Simulation summary

PET-OMAD-S (machine-learned potential) predicts that WPdGe [P4/nmm, no. 129] (remark: without LO-TO splitting) has a highest zone-center phonon frequency of 234 cm⁻¹. PBEsol gives Na3Y3Se5S [Cm, no. 8] (at 1 GPa) (remark: without LO-TO splitting) a highest zone-center phonon frequency of 245 cm⁻¹.